Calculated properties

At the PBE+D3(BJ) level, WMoSe2Te2 (P3m1) shows a theoretical lowest direct bandgap of 1.178 eV.